* LiScO2 (lithium scandate) (#141), (100) slab: r2SCAN surface energy γ 1.1 J/m²
* Zn2SiO4-III (Pnma), (100) surface: r2SCAN surface energy γ 1.0 J/m²
* MnAg2SiSe4(110) surface (#31): r2SCAN surface energy γ 0.2 J/m²
* V4SiN3(10-10) surface (#194): PBEsol surface energy γ 1.3 J/m²
* Ta2O2(Se2O5)(SeO3)2 (Pc), (100) surface: r²SCAN+rVV10 surface energy γ 0.7 J/m²
* SnTl3Zr12(212) surface (#47): r2SCAN surface energy γ 1.6 J/m²
* InCd2CuS4(101) surface (#121): r2SCAN surface energy γ 0.5 J/m²
* Ru3W(20-21) surface (#194): r²SCAN+rVV10 surface energy γ 3.4 J/m²
* ScGe3Te6(001) surface (#2): r²SCAN+rVV10 surface energy γ 0.1 J/m²
* InZnLiF6(10-11) surface (#150): r2SCAN surface energy γ 0.6 J/m²
* MnTh3(023) surface (#63): r2SCAN surface energy γ 1.1 J/m²
* LiBiSnTe3 (P3m1), (11-20) surface: r²SCAN+rVV10 surface energy γ 0.5 J/m²
* SnSrGeO5(100) surface (#15): r2SCAN surface energy γ 0.7 J/m²
* AlHg2AgTe4(101) surface (#121): r2SCAN (remark: perhaps lowered by a distortion) surface energy γ 0.2 J/m²
* Al8CoHf2(112) surface (#123), NSP calculation: r2SCAN surface energy γ 1.5 J/m²
* AgGe2Te3(101) surface (#71): r²SCAN+rVV10 surface energy γ 0.5 J/m²